## Pt2CuGa intermetallic [I4/mmm, tetragonal]
OFR2 results
computed band gap: 0.00 eV

## CaBiO2Cl [P21/m]
r2SCAN+D3(BJ) results
energy of formation: -2.28 eV/atom

## Y3AgGa2 intermetallic [P4/mmm, tetragonal]
r2SCAN results
density of states within about 0.2 eV of the Fermi level: 0.613 states/eV per atom

## Ge2 Nb1 Sb2 Zr1 [P4mm, tetragonal], -3% isotropic strain within the (001) plane
LDA results
volume: 18.6 Å³/atom

## MoPtNi2 [I-4m2]
HSE06 results
bulk modulus: 275 GPa

## SrZrNi2 [P4/mmm]
PBEsol results
elastic constant C13: 36.37 GPa
elastic constant C33: 144.0 GPa
elastic constant C44: 23.39 GPa
Poisson's ratio (Hill average): 0.293
longitudinal speed of sound in a polycrystal: 4.379 km/s
transverse speed of sound in a polycrystal: 2.368 km/s

## rubidium yttrium scandium selenide (Rb2YScSe4) [P2/m, monoclinic]
vdW-DF2 results
energy of formation: -1.77 eV/atom

## SrZnPt2Sn intermetallic [I-4m2, tetragonal]
r2SCAN results
volume: 21.5 Å³/atom

## As1 O8 V1 Y2 [I-4m2, tetragonal]
mBEEF results
hole mass (harmonic mean over directions): 4.130 m_e

## potassium lutetium niobium oxide (K3LuNb2O8) [P-3m1, trigonal]
r2SCAN results
remark: without LO-TO splitting
top optical phonon: 897 cm-1

## In3AuP4 [I-42m]
PET-OMAD-S (machine-learned potential) results
remark: without LO-TO splitting
top optical phonon: 318 cm-1

## Br1 Cl5 Cs2 Mn1 [I4mm, tetragonal]
HSE06 results
computed band gap: 1.84 eV

## Ba2 Cu1 F1 O2 [R-3m, rhombohedral], (0001) in-plane biaxial strain of +2%, no out-of-plane cell relaxation
r2SCAN results
energy relative to the unstrained cell: 6.999 meV/atom
mean in-plane stress, positive in tension: 2.493 GPa

## cesium indium hydride (CsInH4) [F-43m, cubic]
LDA results
bulk modulus: 12 GPa

## InAlBSb3 [Cm]
PBEsol results
remark: without LO-TO splitting
top optical phonon: 541 cm-1

## ordered Mg0.5Zn1.5Cu [Cmmm, orthorhombic]
HSE06 results
computed band gap: 0.00 eV